Computed values

When a slab model of the orthorhombic Pca21 Hf0.5Zr0.5O2 (101) surface (free-standing, 8 cation layers) (polar axis c, Hf and Zr in alternate planes, with 3 × (O replaced by NH) on each face per 37 Å² cell) is calculated with r2SCAN+rVV10 (remark: not checked against measurements; it may have no barrier to the lower form; sensitive to the arrangement of H; only metastable; the k-mesh can miss a band edge), the electron affinity (EA) based on the bulk conduction band edge, on the face with positive polarisation charge is 0.43 eV and the depth of the bulk conduction band minimum below the vacuum level of the negative polar face is 2.20 eV.
When a slab model of the orthorhombic Pca21 HfO2 (101) surface (free-standing, 8 cation layers) (polar axis c, at +1.5% biaxial strain, bare) is calculated with HSE06 on r2SCAN+rVV10 geometries (remark: not checked against measurements; it may have no barrier to the lower form; only metastable; the k-mesh can miss a band edge), the electron affinity (EA) based on the bulk conduction band edge, on the face with positive polarisation charge is 0.44 eV and the depth of the bulk conduction band minimum below the vacuum level of the negative polar face is 2.14 eV.
We ran r2SCAN+rVV10 on a slab model of the orthorhombic Pca21 ZrO2 (011) surface (free-standing, 8 cation layers) (polar axis c, 1×2 cell, with 1 × (F⁻ added on the positive face and O replaced by F on the negative face) per 76 Å² cell) (remark: not checked against measurements; it may have no barrier to the lower form; only metastable; the k-mesh can miss a band edge) and found that its EA (positive polar face) is 3.07 eV.